HSE06 gives the CoCaF4(001) surface [I4_1/a, no. 88] (8.2 Å film) a theoretical bandgap of 5.28 eV.
HSE06+D3 gives ScAsS4 [P-1, no. 2] a theoretical bandgap of 2.32 eV.